DFT results

Compound, Space group, Theory, Result
Ti3Ir2NiGa2Si, "Amm2, no. 38", DFT-PBEsol, Voigt–Reuss–Hill shear modulus 96.97 GPa; VRH Young's modulus 249.9 GPa; largest normal-mode wavenumber at the simulation cell's Brillouin-zone center 361.6 cm⁻¹; energy relative to the composition-weighted average of Ti3Ir2NiGa3 and Ti3Ir2NiSi3 in their P-62m forms -20.86 meV/atom; Poisson's ratio νH in the Hill approximation 0.289; vL (polycrystal) 5.743 km s⁻¹
BaPbRhGe2, "Fmm2, no. 42", PET-OMat-S (machine-learned potential), Voigt–Reuss–Hill shear modulus 27.99 GPa; VRH Young's modulus 73.34 GPa; Poisson's ratio νH in the Hill approximation 0.310; vL (polycrystal) 3.561 km s⁻¹; polycrystalline shear wave velocity 1.867 km s⁻¹; elastic Debye temperature θD 214.0 K
RuIr3Si2, Pmc21, PET-MAD-S 1.6 (machine-learned potential), Voigt–Reuss–Hill shear modulus 101.2 GPa; VRH Young's modulus 267.9 GPa; Poisson's ratio νH in the Hill approximation 0.324
Sc3RhGaAl2Sn2, Amm2, PET-OMat-S (machine-learned potential), Voigt–Reuss–Hill shear modulus 45.13 GPa; VRH Young's modulus 114.7 GPa; Poisson's ratio νH in the Hill approximation 0.270; vL (polycrystal) 5.075 km s⁻¹; polycrystalline shear wave velocity 2.848 km s⁻¹; elastic Debye temperature θD 348.4 K
Ti12FeCo3, C2/m, MACE-MPA-0 (machine-learned potential), Voigt–Reuss–Hill shear modulus 49.75 GPa; VRH Young's modulus 132.8 GPa; largest normal-mode wavenumber at the simulation cell's Brillouin-zone center 219.8 cm⁻¹; energy relative to the composition-weighted average of Ti3Fe and Ti3Co in their Immm forms 1.179 meV/atom; Poisson's ratio νH in the Hill approximation 0.335; vL (polycrystal) 5.940 km s⁻¹
Ni8Pd2AlGa5, I4/mmm, PET-OMat-S (machine-learned potential), Voigt–Reuss–Hill shear modulus 59.92 GPa; VRH Young's modulus 159.9 GPa; largest normal-mode wavenumber at the simulation cell's Brillouin-zone center 348.9 cm⁻¹; energy relative to the composition-weighted average of Ni4PdAl3 and Ni4PdGa3 in their P4/mmm forms -2.623 meV/atom; Poisson's ratio νH in the Hill approximation 0.335; vL (polycrystal) 5.228 km s⁻¹
HfTaN, "P4/nmm, no. 129", MACE-MPA-0 (machine-learned potential), Voigt–Reuss–Hill shear modulus 116.0 GPa; VRH Young's modulus 302.6 GPa; elastic stiffness constant C11 367.1 GPa; elastic stiffness constant C12 171.8 GPa; elastic stiffness constant C13 199.8 GPa; elastic stiffness constant C33 475.4 GPa
ScPtGaAl, "Cmc2_1, no. 36", MACE-MPA-0 (machine-learned potential), Voigt–Reuss–Hill shear modulus 48.33 GPa; VRH Young's modulus 126.9 GPa; Poisson's ratio νH in the Hill approximation 0.313; vL (polycrystal) 4.674 km s⁻¹; polycrystalline shear wave velocity 2.439 km s⁻¹; elastic Debye temperature θD 314.7 K
PbSn5Se5S, "Cm, no. 8", PET-MAD-S 1.6 (machine-learned potential), Voigt–Reuss–Hill shear modulus 16.85 GPa; VRH Young's modulus 42.69 GPa; largest normal-mode wavenumber at the simulation cell's Brillouin-zone center 177.6 cm⁻¹; Poisson's ratio νH in the Hill approximation 0.267; vL (polycrystal) 2.951 km s⁻¹; polycrystalline shear wave velocity 1.665 km s⁻¹
AgAlTe2, "P-4m2, no. 115", PET-OMat-S+D3(BJ) (machine-learned potential), Voigt–Reuss–Hill shear modulus 13.88 GPa; VRH Young's modulus 38.03 GPa; elastic stiffness constant C11 73.49 GPa; elastic stiffness constant C12 28.57 GPa; elastic stiffness constant C13 42.46 GPa; elastic stiffness constant C33 65.98 GPa
MgNi5Te6, "P-31m, no. 162", MACE-MPA-0 (machine-learned potential), Voigt–Reuss–Hill shear modulus 26.15 GPa; VRH Young's modulus 70.81 GPa; Poisson's ratio νH in the Hill approximation 0.354; vL (polycrystal) 3.917 km s⁻¹; polycrystalline shear wave velocity 1.863 km s⁻¹; elastic Debye temperature θD 230.3 K
InSbSTe2, "Pm, no. 6", PET-MAD-S 1.6+D3(BJ) (machine-learned potential), Voigt–Reuss–Hill shear modulus 14.31 GPa; VRH Young's modulus 37.47 GPa; Poisson's ratio νH in the Hill approximation 0.309